First-principles data

Q: What does DFT (r2SCAN) give for the (110) face of pyrite-type FeSe₂ (terminated by half a layer of Se, with FeSe and Se beneath)?
A: The tensile surface stress averaged over directions is 0.3 N/m.

Q: What does hybrid DFT (HSE06) give for the (100) face of Mg₂TiO₄ (space group P4₁22) (terminated by 2 O, with 2 Ti beneath, from the bulk band edges)?
A: The electron affinity is 2.84 eV.